crystal	system	functional	remark	result
decomposition of surface-bound BH3 to surface-bound BH2 and H on Rh(211) with 5.6 coadsorbed Cl atoms per nm²	1.07 nm² cell	RPBE//rev-vdW-DF2	any barrier to entering the layer is left out; the top lies below the separated reactants or products	apparent activation energy relative to the gas-phase reactant -1.01 eV
reaction Ni(EtCp)2* → Ni(cyclo[C(CHCH3)CHCHCHCH])(EtCp)* + H* on Ni/Si-terminated NiSi(111) precovered with 3.9 I per nm²	1.54 nm² cell	r²SCAN+rVV10//rev-vdW-DF2	the same calculation in rev-vdW-DF2 missed its lab check on clean surfaces' barriers; the layer rearranges into a higher form than its reference, and a lower one may exist; any barrier to entering the layer is left out	apparent activation energy relative to the gas-phase reactant -0.59 eV
dissociation of adsorbed HCHO into adsorbed CH2 and O on (CH3)3CN-precovered Mo(110) (2.9 (CH3)3CN per nm²)	1.75 nm² cell	optB88-vdW//rev-vdW-DF2	the same calculation in rev-vdW-DF2 missed its lab check on clean surfaces' barriers; any barrier to entering the layer is left out	apparent activation energy relative to the gas-phase reactant -1.68 eV
reaction Ru(chd)(CO)3* → Ru(CO)3* + chd* on Ru(10-15) precovered with 5.9 NH per nm²	1.69 nm² cell, chd: 1,3-cyclohexadiene	rev-vdW-DF2	this method missed its lab check on clean surfaces' barriers; the layer rearranges into a higher form than its reference, and a lower one may exist; the search may have missed a lower arrangement of the layer; DFT didn't follow the whole path	apparent activation energy relative to the gas-phase reactant -1.32 eV
the reaction SiH3Cl* → SiH2Cl* + H* on Si-terminated PtSi(011) (axes b < a < c) precovered with 17.7 Pt per nm²	1.58 nm² cell	rev-vdW-DF2	this method missed its lab check on clean surfaces' barriers; the path may rise further; only an estimate, as no saddle converged; further bonds break past the saddle; the top lies below the separated reactants or products	apparent activation energy relative to the gas-phase reactant -0.62 eV
CH3CH2I* → C2H5* + I* on Cp-precovered Ir(111) (1.9 Cp/nm²)	1.61 nm² cell	optB88-vdW//rev-vdW-DF2	the same calculation in rev-vdW-DF2 missed its lab check on clean surfaces' barriers; the layer has a lower arrangement that the search missed; any barrier to entering the layer is left out; further bonds break past the saddle	apparent activation energy relative to the gas-phase reactant -0.62 eV
SiH3N(CH3)2(a) → SiH2N(CH3)2(a) + H(a) on Si-terminated t-MoSi2(112) predosed to a coverage of 8.1 Cl atoms/nm²	1.24 nm² cell	RPBE//rev-vdW-DF2	the layer has a lower arrangement that the search missed; the saddle has no imaginary mode on a rigid slab; the surface itself rearranges; may include a further rebuilding of the surface	apparent activation energy relative to the gas-phase reactant 2.33 eV
the reaction ScCp3* → Sc(cyclo[CCHCHCHCH])Cp2* + H* on Al/Sc-terminated Al3Sc(111) precovered with 15.3 Al per nm²	2.03 nm² cell	optB88-vdW//rev-vdW-DF2	the same calculation in rev-vdW-DF2 missed its lab check on clean surfaces' barriers; the barrier may be too high, as the path starts above the reactants' lowest state; the surface itself rearranges; a lower path, on which other bonds change too, may exist; the barrier may be too low, as DFT didn't follow the whole path	apparent activation energy relative to the gas-phase reactant -0.30 eV; transition-state destabilisation relative to the clean surface, both energies referenced to the gas (positive = less stable) 0.18 eV
the reaction SiH2Cl2* → SiH2Cl* + Cl* on Ru/Si-terminated CsCl-type RuSi(110) precovered with 6.2 CO per nm²	0.97 nm² cell	RPBE//rev-vdW-DF2	-	apparent activation energy relative to the gas-phase reactant 1.30 eV; transition-state destabilisation relative to the clean surface, both energies referenced to the gas (positive = less stable) 1.08 eV
SiH3N(CH3)2* dissociation to SiH2N(CH3)2* + H* on the (10-12) face of Si-terminated NbSi2 carrying 3.9 CH3O per nm²	1.53 nm² cell	optB88-vdW//rev-vdW-DF2	the same calculation in rev-vdW-DF2 missed its lab check on clean surfaces' barriers; the layer rearranges into a higher form than its reference, and a lower one may exist	apparent activation energy relative to the gas-phase reactant -0.97 eV; transition-state destabilisation relative to the clean surface, both energies referenced to the gas (positive = less stable) 0.48 eV
reaction Cu(hfac)(cod)* → Cu(cyclo[CCH2CH2CHCHCH2CH2CH])(hfac)* + H* on Al-terminated θ-CuAl2(001) precovered with 21.9 Cu per nm²	1.83 nm² cell, cod: 1,5-cyclooctadiene, hfac: hexafluoroacetylacetonate	r²SCAN+rVV10//rev-vdW-DF2	the same calculation in rev-vdW-DF2 missed its lab check on clean surfaces' barriers; the surface itself rearranges; counts from the reactant's rearranged layer; the layer is metastable	apparent activation energy relative to the gas-phase reactant -1.96 eV
reaction Al(CH3CH(CH2)CH3)3* → Al(CH3CH(CH2)CH3)2* + CH3CH(CH2)CH3* on Al-terminated RuAl(100) precovered with 1.2 chd per nm²	1.61 nm² cell, chd: 1,3-cyclohexadiene	RPBE//rev-vdW-DF2	the path may rise further; any barrier to entering the layer is left out; only an estimate, as no saddle converged	apparent activation energy relative to the gas-phase reactant 1.02 eV